Crystal; Case; Functional; Remark; Energy referenced to the wurtzite polymorph [meV per formula unit]
Zn-doped zinc-blende BeO (4.17% of cations replaced); zero pressure, one Be₄₆Zn₂O₄₈ SQS; r2SCAN+rVV10; not checked against measurements; 12.7
cubic rocksalt (B1) ZnO doped with tin on 4.17% of the cation sites, charge-balanced by vacancies on 4.17% of the cation sites; zero pressure, one Zn₄₄Sn₂O₄₈ SQS; LDA; the same calculation in r2SCAN+rVV10 missed its lab check; 129.1
Co-doped zinc-blende ZnO (4.17% of cations replaced); zero pressure, one Zn₄₆Co₂O₄₈ SQS; r2SCAN; "not checked against measurements; a structure has almost no gap, so the k-mesh may be too coarse"; 17.4
layered hexagonal phase of AlN containing beryllium at 4.17% and titanium at 4.17% of the cation sites, constrained to stay flat; zero pressure, one Al₄₄Be₂Ti₂N₄₈ SQS; LDA; not checked against measurements; 155.8
zinc blende Al₀.₆₇Sc₀.₃₃N co-doped with 2.08% Ca and 2.08% Si on the cation sites; zero pressure, one Al₃₀Sc₁₆SiCaN₄₈ SQS; r2SCAN+rVV10; not checked against measurements; 110.0
Ca+Ge co-substituted rocksalt GaN (cation-site fractions: 4.17% Ca, 4.17% Ge); zero pressure, one Ga₄₄Ca₂Ge₂N₄₈ SQS; r2SCAN; the same calculation in r2SCAN+rVV10 missed its lab check; 866.5
Li+Si co-substituted rocksalt AlN (cation-site fractions: 2.08% Li, 4.17% Si); zero pressure, one Al₄₅Si₂LiN₄₈ SQS; PBEsol; the same calculation in r2SCAN+rVV10 missed its lab check; 214.2
layered hexagonal phase of AlN containing beryllium at 16.7% and titanium at 16.7% of the cation sites, constrained to stay flat; zero pressure, one Al₃₂Be₈Ti₈N₄₈ SQS; HSE06 on r2SCAN+rVV10 geometries; not checked against measurements; 137.0
Zn₀.₆₇Mg₀.₃₃O, layered hexagonal, buckling suppressed by constraint, Sc dopant on 12.5% and compensating V_cation on 6.25% of cation sites; zero pressure, one Zn₂₃Mg₁₆Sc₆O₄₈ SQS; r2SCAN; not checked against measurements; -7.4
B3-type ZnO:Hf with cation-site occupancies of 4.17% Hf and 4.17% compensating vacancies; zero pressure, one Zn₄₄Hf₂O₄₈ SQS; HSE06 on r2SCAN+rVV10 geometries; not checked against measurements; 8.9
layered hexagonal phase of GaN containing magnesium at 25% and molybdenum at 8.33% of the cation sites, constrained to stay flat; zero pressure, one Ga₃₂Mg₁₂Mo₄N₄₈ SQS; HSE06 on r2SCAN+rVV10 geometries; "not checked against measurements; an electronic state is unsure; a structure has almost no gap, so the k-mesh may be too coarse"; 268.0
layered hexagonal phase of AlN containing indium at 4.17% and lanthanum at 4.17% of the cation sites, constrained to stay flat; zero pressure, one Al₄₄In₂La₂N₄₈ SQS; HSE06 on r2SCAN+rVV10 geometries; not checked against measurements; 270.4
Cd-doped zinc-blende ZnS (41.7% of cations replaced); zero pressure, one Zn₂₈Cd₂₀S₄₈ SQS; PBEsol; not checked against measurements; -6.6
layered hexagonal (held flat) ZnO with Na on 8.33% of the cation sites and Y on 8.33% of the cation sites; stress-free, one quasi-random Zn40Na4Y4O48 cell; r2SCAN+rVV10; not checked against measurements; 60.8
layered hexagonal phase of GaN containing beryllium at 16.7% and hafnium at 16.7% of the cation sites, constrained to stay flat; zero pressure, one Ga₃₂Be₈Hf₈N₄₈ SQS; LDA; not checked against measurements; 289.0
B3-type ZnO:Al with cation-site occupancies of 4.17% Al and 2.08% compensating vacancies; zero pressure, one Zn₄₅Al₂O₄₈ SQS; r2SCAN; not checked against measurements; 18.8
zinc blende AlN co-doped with 12.5% Be and 12.5% Sn on the cation sites; zero pressure, one Al₃₆Be₆Sn₆N₄₈ SQS; r2SCAN+rVV10; not checked against measurements; 4.4
zinc blende GaN co-doped with 25% Be and 25% Ge on the cation sites; zero pressure, one Ga₂₄Be₁₂Ge₁₂N₄₈ SQS; LDA; not checked against measurements; -5.5